First-principles data

1. reaction Ta(N(CH3)2)N* → TaN* + N(CH3)2* on N-terminated ε-TaN(10-11): rev-vdW-DF2 Ta-N distance in the transition state (breaking bond) 3.11 Å, magnitude of the transition state's imaginary frequency (rigid slab) 100 cm-1, net Bader charge on the adsorbate in the transition state -0.99 e, zero-point correction to the forward barrier -0.02 eV